[r2SCAN meta-GGA] Ba3Ni2Zn4 (C2/m): N_5d(EF) of Ba in states/(eV·Ba atom) = 0.96, N_3d(EF) of Ni in states/(eV·Ni atom) = 0.51, N_3d(EF) of Zn in states/(eV·Zn atom) = 0.009
[r2SCAN meta-GGA] Ge2 Pt4 Sr1 (P42/mnm): N_4d(EF) of Sr in states/(eV·Sr atom) = 0.29, N_5d(EF) of Pt in states/(eV·Pt atom) = 0.34, N_4s(EF) of Ge in states/(eV·Ge atom) = 0.053, N_4p(EF) of Ge in states/(eV·Ge atom) = 0.40
[r2SCAN meta-GGA] Cu1 S2 Se2 V2 (F-43m): N_3d(EF) of Cu in states/(eV·Cu atom) = 0.036, N_3d(EF) of V in states/(eV·V atom) = 0.59, N_4p(EF) of Se in states/(eV·Se atom) = 0.059, N_3p(EF) of S in states/(eV·S atom) = 0.061
[r2SCAN+rVV10] Nb5 S8 (C2/m): N_4d(EF) of Nb in states/(eV·Nb atom) = 0.49, N_3p(EF) of S in states/(eV·S atom) = 0.10
[r2SCAN meta-GGA] Mn2 Ni15 Y2 (R-3m): N_4d(EF) of Y in states/(eV·Y atom) = 0.31, N_3d(EF) of Mn in states/(eV·Mn atom) = 0.29, N_3d(EF) of Ni in states/(eV·Ni atom) = 0.86
[r2SCAN meta-GGA] Mn1 W8 (I4/mmm): N_5d(EF) of W in states/(eV·W atom) = 0.39, N_3d(EF) of Mn in states/(eV·Mn atom) = 0.67
[r2SCAN meta-GGA] Ge8 La3 Sr1 (P-4m2): N_4d(EF) of Sr in states/(eV·Sr atom) = 0.31, N_5d(EF) of La in states/(eV·La atom) = 0.54, N_4f(EF) of La in states/(eV·La atom) = 0.13, N_4s(EF) of Ge in states/(eV·Ge atom) = 0.11, N_4p(EF) of Ge in states/(eV·Ge atom) = 0.25
[r2SCAN+U] Cr3 Cs1 F9 (P6/mmm): N_3d(EF) of Cr in states/(eV·Cr atom) = 0.35, N_2p(EF) of F in states/(eV·F atom) = 0.016
[r2SCAN meta-GGA] Cd1 Gd4 Pt1 (F-43m): N_5d(EF) of Gd in states/(eV·Gd atom) = 0.82, N_4f(EF) of Gd in states/(eV·Gd atom) = 0.045, N_5d(EF) of Pt in states/(eV·Pt atom) = 0.13, N_4d(EF) of Cd in states/(eV·Cd atom) = 0.013
[r2SCAN meta-GGA] C1 Sb1 V3 (Cmcm): N_3d(EF) of V in states/(eV·V atom) = 0.92, N_2p(EF) of C in states/(eV·C atom) = 0.045, N_5s(EF) of Sb in states/(eV·Sb atom) = 0.016, N_5p(EF) of Sb in states/(eV·Sb atom) = 0.12
[r2SCAN meta-GGA] MnPd4Ag (C2/m): N_3d(EF) of Mn in states/(eV·Mn atom) = 0.098, N_4d(EF) of Pd in states/(eV·Pd atom) = 0.56, N_4d(EF) of Ag in states/(eV·Ag atom) = 0.045
[r2SCAN meta-GGA] C1 Nb1 Sn1 Ti1 (P-3m1): N_3d(EF) of Ti in states/(eV·Ti atom) = 0.71, N_4d(EF) of Nb in states/(eV·Nb atom) = 0.68, N_5s(EF) of Sn in states/(eV·Sn atom) = 0.043, N_5p(EF) of Sn in states/(eV·Sn atom) = 0.21, N_2p(EF) of C in states/(eV·C atom) = 0.079